substrate-free HfO₂ film with a thickness of 6 cation layers, cut parallel to the (100) plane of the polar Pca21 crystal, polar axis along c, 1×2 cell, no passivation, 1 Hf replaced by Nb and 1 O replaced by N per 51 Å² cell, dopants in the first cation layer | one-shot HSE06 on r2SCAN+rVV10 orbitals and geometries (remark: the same calculation in r2SCAN+rVV10 missed its lab check; the doped film is only metastable; the doped film is only metastable with the dopants in the middle) | E_seg, energy with the dopant at the segregated site minus that with it at the film center -0.855 eV per Nb